First-principles data

At the r²SCAN+rVV10 level, P-4m2 InGaSb2(112) [zincblende (110)] on Fm-3m HfO2(110) shows a separation work of 0.924 J m⁻², a shortest film–substrate distance of 1.84 Å and a dipole potential step across the interface of 1.71 eV.
At the r²SCAN+rVV10 level, ruthenium diselenide (100) covered by zinc indium telluride (100) shows a separation work of 0.776 J m⁻², a shortest film–substrate distance of 2.54 Å and a dipole potential step across the interface of 0.295 eV.
According to r²SCAN+rVV10 with HSE06 band edges, Pnnm PtO2(010) on P42/mnm SnO2(110), fit 2 has a valence band offset of PtO₂ with respect to SnO₂ of 0.985 eV and a conduction band offset of PtO₂ with respect to SnO₂ of 0.246 eV.
According to HSE06 with r²SCAN's spin-orbit shift, PtO2 on BiTeCl has a calculated band gap Eg of BiTeCl of 1.54 eV and a calculated band gap Eg of PtO₂ of 3.43 eV.
According to r²SCAN+rVV10, strontium zinc oxide (001) covered by InGaO₃ (10-10), coincidence cell 3 has a separation work of 1.72 J m⁻², a shortest film–substrate distance of 1.83 Å and a dipole potential step across the interface of 0.612 eV.
At the r²SCAN+rVV10 with HSE06 band edges level, Fm-3m KH(110) on I-42d CuGaS2(101) shows a valence band offset of KH with respect to CuGaS₂ of -0.443 eV and a conduction band offset of KH with respect to CuGaS₂ of 1.88 eV.
According to r²SCAN+rVV10 with HSE06 band edges, Ti₅Al₂C₃ (0001) on a bismuth sulfide (100) substrate (remark: this method failed a lab check: a barrier's change between two metals on one substrate) has an n-type barrier height of -0.234 eV and a p-type barrier height of 1.86 eV.
At the r²SCAN+rVV10 with HSE06 band edges level, a lanthanum indate (100)/barium stannate (110) stack shows a valence band offset of LaInO₃ with respect to BaSnO₃ of 0.429 eV and a conduction band offset of LaInO₃ with respect to BaSnO₃ of 2.19 eV. As measured, the interface of BaSnO3 with LaInO3 (perovskite) has a conduction band offset of 1.6 eV (in size, approximate).